DFT results

Q: What does r2SCAN give for Ca3GaAlSi2 (Imm2)?
A: The daylight through a 10 nm film is 27 %, the width of hyperbolic range is 0.38 eV and the mean interband ε2 from 800 to 2500 nm is 9.1.

Q: What does r2SCAN give for Dion–Jacobson layered perovskite RbBiNb2O7?
A: The mean Bader basin volume (Rb) is 26.8 Å³, the mean Bader basin volume (Bi) is 16.9 Å³, the mean Bader basin volume (Nb) is 9.6 Å³ and the mean Bader basin volume (O) is 14.8 Å³.

Q: What does r2SCAN give for Ti2Rh2SbAs (Pm)?
A: The mean Bader basin volume (Ti) is 10.7 Å³, the mean Bader basin volume (Rh) is 20.4 Å³, the mean Bader basin volume (Sb) is 23.8 Å³ and the mean Bader basin volume (As) is 21.0 Å³.

Q: What does r2SCAN+rVV10 shifted to the HSE06 gap give for ordered Ba2Ge0.5Si0.5S4 (Pmc2_1)?
A: The refractive index at long wavelengths is 2.22, the electronic permittivity is 4.95, the refractive index at 589 nm is 2.31, the birefringence at long wavelengths is 0.056, the birefringence at 589 nm is 0.061 and the Abbe number is 19.